| crystal | space group | functional | enthalpy of formation [eV/atom] |
|---|---|---|---|
| rhombohedral TbNi₁₂B₆ | R3̄m, No. 166 | r2SCAN meta-GGA | -0.4 |
| Th2Hg | I4/mcm | r2SCAN meta-GGA | -0.2 |
| triclinic C₁₄H₁₆N₂O₃ | P1̄, No. 2 | r2SCAN+rVV10 | -0.2 |
| orthorhombic BaEuSn | Pnma, No. 62 | r2SCAN meta-GGA | -0.8 |
| rhombohedral Sc₂Pt₃Al | R3̄m, No. 166 | r2SCAN meta-GGA | -1.2 |
| orthorhombic Sr₃Pd₃Zn | Cmcm, No. 63 | r2SCAN meta-GGA | -0.6 |
| rhombohedral Tl₂AgNp₃O₁₂ | R3̄m, No. 166 | r2SCAN meta-GGA | -2.1 |
| monoclinic Tl₂NiCl₈ | C2/m, No. 12 | r2SCAN+U+rVV10 | -0.9 |
| rhombohedral LaInS₂ | R3m, No. 160 | r2SCAN+rVV10 | -1.6 |
| CaLaNi4Si2 | P-6m2 | r2SCAN meta-GGA | -0.6 |
| orthorhombic NiRh₃Ge | Cmcm, No. 63 | r2SCAN meta-GGA | -0.2 |
| orthorhombic FrAmI₃ | Cmcm, No. 63 | r2SCAN+rVV10 | -1.7 |
| Co2In2O7 | I41/amd | r2SCAN+U | -1.4 |
| triclinic C₁₅H₁₀Br₂O | P1̄, No. 2 | r2SCAN+rVV10 | 0.1 |
| CsIn2TiCl6 | C2/m | r2SCAN+U+rVV10 | -1.6 |
| tetragonal Nb₄AgAu₅ | P4/mmm, No. 123 | r2SCAN meta-GGA | -0.1 |
| Pd2CuAl3 | P-3m1 | r2SCAN meta-GGA | -0.7 |
| tetragonal MgRhPt₂B | P4/mmm, No. 123 | r2SCAN meta-GGA | -0.6 |
| tetragonal Pt₂TiAl | I4/mmm, No. 139 | r2SCAN meta-GGA | -1.0 |
| triclinic C₃₀H₂₈N₂S₁₆ | P1̄, No. 2 | r2SCAN+rVV10 | 0.1 |
| rhombohedral Sc₂Co₃Si | R3̄m, No. 166 | r2SCAN meta-GGA | -0.5 |
| orthorhombic Cs₃HgSn₄ | Pmmn, No. 59 | r2SCAN meta-GGA | -0.3 |
| Ca6Co3RhO12 | P-1 | r2SCAN+U | -2.3 |
| Hf4Ru3Zn | Pmmm | r2SCAN meta-GGA | -0.7 |
| Sr2MgAsP | Cmc21 | r2SCAN+rVV10 | -1.3 |
| cubic ZrNiCuIn | F4̄3m, No. 216 | r2SCAN meta-GGA | -0.4 |
| tetragonal Sr₂RhZn₃Ge₄ | P4̄m2, No. 115 | r2SCAN meta-GGA | -0.4 |
| monoclinic K₃CeF₇ | Cm, No. 8 | r2SCAN meta-GGA | -3.5 |
| tetragonal YHfIn₆ | P4/mmm, No. 123 | r2SCAN meta-GGA | -0.3 |
| CsRbAs | Pmma | r2SCAN+rVV10 | -0.5 |
| orthorhombic CrRh₃Pt₂ | Cmmm, No. 65 | r2SCAN meta-GGA | -0.1 |
| tetragonal FePt₅P | P4/mmm, No. 123 | r2SCAN meta-GGA | -0.4 |